- a shorted capacitor of polar (Pca21) Hf0.5Zr0.5O2 (111) between Ir(111) electrodes, 6 cation planes thick, ordered alloy, fcc Ir strained to fit the film, abrupt single-domain model, polarization counted from cubic fluorite, with 1/2 O removed and 1/2 F added for each outermost cation at its top interface, polarized away from the top interface: PBEsol on r²SCAN+rVV10 geometries (remark: not checked against measurements; includes any change in the interface's reconstruction) energy change from the stoichiometric interface (relative to O2 and F2 at 0 K, uncorrected) -0.40 eV per O replaced
- a shorted capacitor of polar (Pca21) Hf0.5Zr0.5O2 (001) between RuAl(110) electrodes, 8 cation planes thick, ordered alloy, CsCl-type RuAl strained to fit the film, abrupt single-domain model, polarization counted from cubic fluorite, with 1/2 O removed and 1/2 N added for each outermost cation at its top interface, polarized away from the top interface: spin-polarized r²SCAN+rVV10 on geometries relaxed without spin (remark: not checked against measurements; includes any change in the interface's reconstruction) energy change from the stoichiometric interface (relative to O2 and N2 at 0 K, uncorrected) 2.49 eV per O replaced